DFT results

We ran r2SCAN+rVV10 on Zn(NO<sub>3</sub>)<sub>2</sub>·2H<sub>2</sub>O in P2<sub>1</sub>/c and found that its single-crystal elastic constant C11 is 65.6 GPa, its single-crystal elastic constant C12 is 15.3 GPa, its single-crystal elastic constant C13 is 19.9 GPa, its single-crystal elastic constant C22 is 47.0 GPa, its single-crystal elastic constant C23 is 26.1 GPa and its single-crystal elastic constant C33 is 53.2 GPa.

When Sr<sub>2</sub>In<sub>3</sub>Bi<sub>2</sub> in C2/m is calculated with r2SCAN+rVV10, the single-crystal elastic constant C46 is 3.0 GPa.

We ran DFT (r2SCAN) on MgCoAl<sub>4</sub> in Pmma and found that its single-crystal elastic constant C11 is 181 GPa, its single-crystal elastic constant C12 is 57.2 GPa, its single-crystal elastic constant C13 is 46.4 GPa, its single-crystal elastic constant C22 is 148 GPa, its single-crystal elastic constant C23 is 71.3 GPa and its single-crystal elastic constant C33 is 164 GPa.

When CsKMo<sub>3</sub>O<sub>10</sub> in P-1 is calculated with DFT (r2SCAN), the single-crystal elastic constant C45 is -2.7 GPa, the single-crystal elastic constant C46 is 0.5 GPa and the single-crystal elastic constant C56 is -2.0 GPa.

When ScZn2Si2 in C2/m is calculated with DFT (r2SCAN), the single-crystal elastic constant C44 is 62.7 GPa, the single-crystal elastic constant C55 is 49.0 GPa, the single-crystal elastic constant C66 is 57.3 GPa, the single-crystal elastic constant C15 is -25.6 GPa, the single-crystal elastic constant C25 is -2.9 GPa and the single-crystal elastic constant C35 is -19.7 GPa.

We ran r2SCAN+U on ZnVO<sub>3</sub> in P-1 and found that its single-crystal elastic constant C45 is 11.4 GPa, its single-crystal elastic constant C46 is -7.4 GPa and its single-crystal elastic constant C56 is -8.4 GPa.

We ran DFT (r2SCAN) on NaSb<sub>5</sub>O<sub>8</sub> in P-1 and found that its single-crystal elastic constant C11 is 56.0 GPa, its single-crystal elastic constant C12 is 12.6 GPa, its single-crystal elastic constant C13 is 11.0 GPa, its single-crystal elastic constant C22 is 54.2 GPa, its single-crystal elastic constant C23 is 23.4 GPa and its single-crystal elastic constant C33 is 47.8 GPa.

We ran DFT (r2SCAN) on La2MgGe in P4/mmm and found that its single-crystal elastic constant C11 is 90.5 GPa, its single-crystal elastic constant C12 is 37.1 GPa, its single-crystal elastic constant C13 is 29.9 GPa, its single-crystal elastic constant C33 is 68.2 GPa, its single-crystal elastic constant C44 is 18.0 GPa and its single-crystal elastic constant C66 is 34.6 GPa.